Simulation summary

| crystal | symmetry | system | theory | remark | result |
|---|---|---|---|---|---|
| tetragonal Ba$_2$Mn$_3$CuAs$_3$Te | P4/nmm | - | r²SCAN | - | maximum local moment m$_{max}$ 3.95 Bohr magnetons; magnetization 0.00 T; lowest energy among non-FM spin configurations, referenced to FM -398 meV per magnetic atom |
| orthorhombic GeRu$_2$O$_6$ | Immm | - | r²SCAN | - | enthalpy of formation -1.13 eV per atom |
| triclinic BiNbReO$_6$ | P-1 | (001) face | r²SCAN | may be polar | surface formation energy 1.26 J m-2 |
| monoclinic RbFeSiO$_4$ | Cm | - | r²SCAN | - | maximum local moment m$_{max}$ 3.58 Bohr magnetons; magnetization 0.00 T; lowest energy among non-FM spin configurations, referenced to FM -189.1 meV per magnetic atom |